Computed values

Q: What does LAK on r²SCAN geometries give for a Ga atom (bonded to 4 O; 3.84 Å from the defect) at interstitial H (charge +1; as a hydroxyl; nearest metals Zn at 2.4 Å, In at 2.6 Å, In at 2.7 Å, In at 2.8 Å and In at 2.8 Å) in a-InGaZnO4 model prepared by cooling at 3 K/ps (remark: such values missed their lab check; a learned potential made the glass)?
A: The ⁷¹Ga quadrupole coupling constant (C_Q) is -13.3 MHz.

Task: estimate the r²SCAN result for polar orthorhombic (Pca21) ZrO2 with Ga on 6.25% of the cation sites and Ta on 6.25% of the cation sites (stress-free, one quasi-random Zr28Ga2Ta2O64 cell, single domain, axis 1 the long one and 3 along the polarization as counted from fluorite) (remark: not checked against measurements).
Answer: piezoelectric modulus d33 -2.1 pm/V, piezoelectric modulus d31 -8.4 pm/V, piezoelectric modulus d32 -3.2 pm/V, piezoelectric modulus d15 -7.0 pm/V, piezoelectric modulus d24 11.6 pm/V and d33,f with in-plane substrate clamping, along c -4.86 pm/V

Q: What does TASK on r²SCAN geometries give for heavily doped Ge (Fd-3m) with Sb substituting for 0.781% of the host atoms (3.4×10²⁰ cm⁻³) (periodic array of neutral dopants, at the undoped r2SCAN lattice, no spin-orbit coupling, conduction band edge taken at L) (remark: not checked against measurements)?
A: The valence-band shift ΔE_v relative to the undoped crystal, aligned at the host cores is -0.029 eV, the retained spectral weight at the valence band maximum (VBM) is 100 %, the antimony character of the valence band edge is 1.0 %, the host-core-aligned shift of the conduction band minimum (CBM) with doping is -0.037 eV, the Bloch spectral weight of the CB edge is 99 % and the projection of the CBM state onto Sb is 1.6 %.

Task: estimate the HSE result for Co_Zr in monoclinic zirconium dioxide (net spin 4 μB at charge -1 and 3 μB at charge -2) (remark: such energies were too low in their lab check).
Answer: vertical optical emission energy, conduction band to defect, charge -1 before capture 2.20 eV and vertical optical transition energy for electron ionization at q = -2 4.17 eV

Task: estimate the r²SCAN on r²SCAN+rVV10 geometries result for reacted NF3 (split into N (on Al and Ni) and 3 × F (on Al)) on clean NiAl(110) slab (coverage 1.08 per nm²) (remark: other products may be lower).
Answer: Φ_(surface+adsorbate) 5.37 eV

Task: estimate the GGA-PBEsol result for the band of the torsion of OH bonded to Hf (mixed with the motion of the slab's own bonds; one mode per cell) at the reacting site before the step O-H* + WF6 → O-WF5* + HF on hydroxyl-terminated monoclinic HfO2(-111) with 2.3 terminal and 2.3 bridged OH per nm² (1.3 nm² cell) (remark: such values missed their lab check in r2SCAN+rVV10; less sure, as it couples to atoms that were held).
Answer: harmonic frequency ω 553 cm^-1

Q: What does HSE06 on r²SCAN geometries give for a Zn atom (bonded to 4 O at 1.88 to 2.08 Å) (the 2nd highest in coupling of 3 such) in amorphous indium gallium zinc oxide with an atomic ratio of In:Ga:Zn = 1:1:4 (defect-free, quenched sample 2) (remark: such values missed their lab check; a learned potential made the glass)?
A: The zinc-67 quadrupolar coupling C_Q is -21.8 MHz.

Q: What does r²SCAN + Landauer transport give for manganese substituted on the Al sublattice at the symmetric (112)[1-10] tilt grain boundary in θ-CuAl2 (1.21 solute atoms per nm²) (remark: this method missed its lab check on pure metals' clean boundaries; may include another fault beside the boundary; a lower structure may exist; what a magnetic solute adds depends strongly on the functional; may not be converged)?
A: The RA_doped − RA_clean is 0.081 fΩ m², the area-specific resistance is 0.669 fΩ m², the 1 − T̄ (T̄ = mean electron transmission probability) is 40.0 % and the area-normalised Landauer conductance, G/A is 0.5973 ×10¹⁵ S/m².